Q: What does HSE06 hybrid DFT give for Nb2Co2GaAs (I-42d)?
A: The calculated min. direct gap is 1.130 eV.

Q: What does RS-DDH give for Ba2LaTaO6 (R-3) (-0.75% uniaxial strain along [1-100])?
A: The calculated min. direct gap is 5.645 eV.

Task: estimate the r2SCAN meta-GGA result for lead bromochloride (Cmmm) (on the lattice of CaBrCl).
Answer: calculated min. direct gap 2.833 eV

Task: estimate the B3LYP result for hafnium disulfide (Pnma).
Answer: calculated min. direct gap 1.779 eV